Simulation summary

[r²SCAN] Co3GaSn2 (P6/mmm): net magnetic moment μ = 0.0 μB per atom
[r²SCAN] MgZr3Zn4 (101) (I4/mmm, tetragonal): WF = 3.9 eV
[HSE] MgMnTe2 (I-42d, tetragonal): calculated bandgap energy = 3.3 eV
[HSE] Y3VO6 (Cmc21, orthorhombic): calculated bandgap energy = 3.1 eV
[HSE] Zn3TeS2 (Cc, monoclinic): net magnetic moment μ = 0.0 μB per atom
[r2SCAN+U] cobalt oxyfluoride (Pmn21, orthorhombic): net magnetic moment μ = 0.0 μB per atom
[the RPA on formation and cohesion (on r2SCAN's orbitals)] Ba2ScO4 (I4/mmm): E_coh (RPA) = 5.51 eV/atom, formation energy in the random phase approximation = -3.03 eV/atom
[r²SCAN] Co3Ga2Sb2 (101) (Immm, orthorhombic): γ_surf = 0.3 J m⁻²
[rev-vdW-DF2] Bi2Ge3Se6 (R3m): density ρ = 6.49 g/cm3, signed distance to the hull of all other phases (positive above) = 46 meV per atom, density of states at the Fermi energy = 0.19 per eV per atom
[GGA-PBEsol] Fe4Al3Si (P4/mmm, tetragonal) (remark: the magnetic order is undecided): net magnetic moment μ = 0.2 μB per atom
[r²SCAN] Ti2MnCo5B2 (P4/mbm, tetragonal) (remark: the magnetic order is undecided): net magnetic moment μ = 0.5 μB per atom
[rev-vdW-DF2] ZrSe5 (Cmcm): net magnetic moment μ = 0.0 μB per atom
[G₀W₀@r2SCAN] Li2B2Se5 (Cmcm): calculated minimum direct gap minus fundamental gap from G0W0, excluding exciton binding = 0.00 eV
[r²SCAN] PrCrB4 (Pbam, orthorhombic): volume = 11 Å³/atom
[HSE] Cd2SnO4 (Pbam): calculated smallest valence-to-conduction band separation at the same k-point = 2.14 eV, calculated E_gap with SO coupling = 2.09 eV
[r²SCAN] ScMnSi (P-62m, hexagonal): maximum local moment m_max = 3.39 μB, μ0M = 0.00 T, Fermi-level spin polarization magnitude = 0.00 %, ferromagnetic stabilization energy relative to the lowest competing magnetic order = -71 meV per magnetic atom